Simulation summary

Compound & Symmetry & Case & Functional & Remark & Result \\
\hline
L12-ordered Fe$_{3}$Pt & - & Li$_{Fe}$ center, 1-in-24 replacement & PBEsol+DMFT & doubtful: the cells may differ in a second way, such as a distortion that only some of them made, so their differences needn't come from the stated change & maximum long-time d-shell magnetic moment in the paramagnetic phase 2.515 μ_B; largest instantaneous d-electron local moment 2.770 μ_B \\
Ti$_{4}$AuSiN$_{2}$ & P$\bar{6}$m2, No. 187 & Ge$_{Si}$ center, 1-in-4 replacement & DFT-LDA & - & near-Fermi-level density of states (DOS, window half-width ≈ 0.4 eV) 0.533 states/eV per atom \\
TlInF3 & C2/m & (110) surface, 8.4 Å film & DFT (PBEsol) & - & VBM depth below vacuum 6.13 eV \\
GdRu$_{2}$B$_{2}$ & Fddd, No. 70 & (001) face, film thickness 4.9 Å & HSE06 hybrid DFT & doubtful: it includes the strain energy of another functional's geometry & specific surface energy 2.22 J/m2 \\
Mg$_{2}$PdAl & P6$_{3}$/mmc, No. 194 & - & HSE06 hybrid DFT & doubtful: it includes the strain energy of another functional's geometry & ΔH$_{f}$ -0.58 eV/atom \\
CaRh$_{4}$P$_{3}$ & P4/mmm, No. 123 & neutral P$_{Ca}$ center, simulation box of 32 atoms & r2SCAN meta-GGA & - & avg. 1NN radial relaxation around the defect (+ outward, − inward) -0.018 Å; largest displacement of a host atom 0.102 Å \\
Zn6S5Se & C2 & (100) surface, 17.2 Å film & PET-OMat-S (machine-learned potential) & - & specific surface energy 0.41 J/m2 \\
CaMg2PBi & P3m1 & neutral Bi-on-P antisite, 45-atom cell, from the pure elements & MACE-MPA-0 (machine-learned potential) & - & defect formation energy 0.98 eV \\
TaRhAl$_{2}$ & P4/mmm, No. 123 & Ti$_{Ta}$ center, 1-in-8 replacement & HSE06 hybrid DFT & - & near-Fermi-level density of states (DOS, window half-width ≈ 0.4 eV) 0.239 states/eV per atom \\
Pt$_{3}$In$_{8}$Ga & Pm$\bar{3}$m, No. 221 & Al$_{Pt}$ center, 1-in-6 replacement & r2SCAN meta-GGA & - & substitution energy E$_{sub}$ 2.11 eV \\
Si$_{4}$C & Imm2, No. 44 & neutral V$_{Si}$ center (site 5 of 5), simulation box of 30 atoms & OFR2 & - & near-Fermi-level density of states (DOS, window half-width ≈ 0.4 eV) 0.157 states/eV per atom \\
CsGaSe2 & C2/c & (001) surface, 11.3 Å film & r2SCAN+SOC & - & electron affinity χ 2.45 eV \\
Au$_{5}$Cu & P$\bar{6}$2m, No. 189 & (10$\bar{1}$0) face, film thickness 12.7 Å & optB88-vdW & doubtful: it includes the strain energy of another functional's geometry & specific surface energy 1.21 J/m2 \\
Mn$_{3}$Ir$_{4}$Ga & Pmmm, No. 47 & neutral V$_{Ga}$ center, simulation box of 32 atoms & DFT (PBEsol) & doubtful & avg. 1NN radial relaxation around the defect (+ outward, − inward) -0.052 Å; largest displacement of a host atom 0.075 Å \\
SnGeS$_{4}$ & I$\bar{4}$, No. 82 & - & DFT-LDA & doubtful: it relaxed to a cell whose proportions differ from the given one's by over 8% & volume 23.8 A^3/atom \\
Ca$_{3}$Cu$_{7}$Ga$_{2}$ & C2/m, No. 12 & - & r2SCAN meta-GGA & - & unit cell dimension a 9.111 Å; lattice parameter b 5.260 Å; cell parameter along the c axis 8.788 Å \\
MgCdO$_{2}$ & Pmmn, No. 59 & neutral V$_{O}$ center (next to 2 Cd and 4 Mg), 32-atom cell, chemical potentials of the pure elements & DFT (PBEsol) & - & defect formation energy 4.26 eV \\
KAgC$_{2}$ & P4/mmm, No. 123 & (110) face, film thickness 6.0 Å & r2SCAN meta-GGA & - & calculated E$_{g}$^dir 3.091 eV \\
YFeB & P4/nmm, No. 129 & (100) face, film thickness 5.3 Å & DFT (PBEsol) & - & E$_{vac}$ − E$_{F}$ 3.85 eV \\
TaRh3 & - & (0001) film, about 11 Å thick, with Cu for the outermost Rh & DFT (PBEsol) & - & near-Fermi-level density of states (DOS, window half-width ≈ 0.2 eV) 0.542 states/eV per atom \\
IrPTe & Pmn2$_{1}$, No. 31 & (010) face, film thickness 14.7 Å & sX-LDA & doubtful: it includes the strain energy of another functional's geometry & specific surface energy 1.43 J/m2 \\
gamma-TiAl & P4/mmm, No. 123 & Ge$_{Al}$ center, 1-in-16 replacement & DFT (PBEsol) & - & near-Fermi-level density of states (DOS, window half-width ≈ 0.4 eV) 0.864 states/eV per atom \\
Cd$_{3}$HgS$_{3}$Te & Pmm2, No. 25 & - & DFT (PBEsol) & - & calculated HOMO-LUMO energy gap ΔE$_{HL}$ 0.044 eV \\
Ge$_{5}$Si$_{3}$C$_{6}$ & Cm, No. 8 & P$_{Ge}$ center (site 5 of 5), 1-in-20 replacement & r2SCAN meta-GGA & - & unit cell dimension a 23.70 Å; lattice parameter b 3.238 Å; cell parameter along the c axis 4.730 Å; average distance from the dopant site to its 2 nearest neighbors 1.914 Å; change in cell volume per atom -0.713 % \\
Ir2Rh2Zn2AlIn & P-42m & - & r2SCAN meta-GGA & - & volume 14.2 A^3/atom \\
RbLiRhF$_{6}$ & P312, No. 149 & - & SevenNet-0+D3(BJ) (machine-learned potential) & - & minimum optical phonon frequency ω$_{min}$ at the Γ point (imaginary modes negative) 59.90 cm⁻¹ \\
Cd$_{4}$HgZnTe$_{6}$ & Cm, No. 8 & neutral Zn$_{Cd}$ center (site 2 of 4), 36-atom cell, chemical potentials of the pure elements & HSE06 hybrid DFT & - & defect formation energy 0.05 eV \\
Cs2NaMnH6 & P-3m1 & (11-20) surface, 9.3 Å film & r2SCAN meta-GGA & - & net magnetic moment μ 0.20 μ_B/atom \\
CaScAuTe$_{3}$ & P2$_{1}$/m, No. 11 & (010) face, film thickness 10.3 Å & DFT (PBEsol) & - & electron affinity χ 4.26 eV \\
Zr2FeIn & - & (110) film, about 9 Å thick (on the ordered crystal's own axes) & HSE06 hybrid DFT & - & calculated E$_{g}$ 0.00 eV \\
Cu2GaAsSe4 & I-42m & (100) surface, 11.4 Å film & HSE06 hybrid DFT & - & E$_{vac}$ − E$_{F}$ 5.98 eV \\
antiperovskite La$_{3}$InO & Pm$\bar{3}$m, No. 221 & Cd$_{In}$ center, 1-in-8 replacement & HSE06 hybrid DFT & - & near-Fermi-level density of states (DOS, window half-width ≈ 0.4 eV) 0.475 states/eV per atom \\